Calculated properties

SnGe2As3 in C2/m / r2SCAN+rVV10 / volume 25.1 Å³ per atom
Sr6BiAl(BO3)6 in R-3 / r2SCAN / volume 12.3 Å³ per atom
SrIrIn2 in Cmcm / r2SCAN / volume 24.2 Å³ per atom
Zn3SeS2 in Imm2 / r2SCAN / volume 20.6 Å³ per atom
Mg3Pd4Au in Pmmm / r2SCAN / volume 15.8 Å³ per atom
PrAgZn in Imm2 / r2SCAN / volume 22.6 Å³ per atom
Mg2Pd2Ga in C2/c / r2SCAN / volume 17.2 Å³ per atom
Zn2TeS in Cm / r2SCAN / volume 23.8 Å³ per atom
YTiP in I4/mmm / r2SCAN / volume 19.0 Å³ per atom
Cu2ZnGeSe2S2 in Pmn21 / r2SCANh / volume 20.1 Å³ per atom
Mg6TiO8 in Fm-3m / r2SCAN / volume 10.0 Å³ per atom
HfCuGa in P63/mmc / r2SCAN / volume 16.0 Å³ per atom
Hf2AuAl3 in R-3m / vdW-DF-cx / volume 17.1 Å³ per atom
Mg2Si5N8 in Cc / HSE06 / volume 11.2 Å³ per atom
CaBi2O4 in C2/m / r2SCAN+rVV10 / volume 16.9 Å³ per atom
In5Bi3 in I4/mcm / PBEsol / volume 27.9 Å³ per atom